compound  symmetry  functional  formation energy from the elements [eV per atom]
VMgO2  R-3m, No. 166  r²SCAN+U  -2.59